Crystal	Case	Theory	Remark	Result
amorphous indium gallium zinc oxide with an atomic ratio of In:Ga:Zn = 3:1:1	98 O atoms, defect-free, melt-quenched sample 7	HSE06 on r2SCAN geometries	such values missed their lab check; a learned potential made the glass	mean size of the quadrupole coupling C_Q of ¹⁷O (over all) 3.47 MHz; mean size of the quadrupole coupling C_Q of ¹⁷O (over the 35 bonded to 3 metals) 5.07 MHz; mean size of the quadrupole coupling C_Q of ¹⁷O (over the 62 bonded to 4 metals) 2.59 MHz
a-Ga-Zn-O (cation ratio Ga:Zn = 1:5)	78 O atoms, defect-free, melt-quenched sample 6	r2SCAN meta-GGA	such values missed their lab check; a learned potential made the glass	mean size of the quadrupole coupling C_Q of ¹⁷O (over all) 2.86 MHz; mean size of the quadrupole coupling C_Q of ¹⁷O (over the 17 bonded to 3 metals) 4.26 MHz; mean size of the quadrupole coupling C_Q of ¹⁷O (over the 59 bonded to 4 metals) 2.45 MHz
amorphous In2O3	108 O atoms, defect-free, melt-quenched sample 5	HSE06 on r2SCAN geometries	such values missed their lab check; a learned potential made the glass	mean size of the quadrupole coupling C_Q of ¹⁷O (over all) 3.09 MHz; mean size of the quadrupole coupling C_Q of ¹⁷O (over the 30 bonded to 3 metals) 4.78 MHz; mean size of the quadrupole coupling C_Q of ¹⁷O (over the 76 bonded to 4 metals) 2.43 MHz